Computed values

1. cubic O₄SiSn (F-43m): LAK (remark: doubtful: it includes the strain energy of another functional's geometry) ΔE_mix vs. Fd-3m SiO₂ and Fd-3m SnO₂ 17.55 meV/atom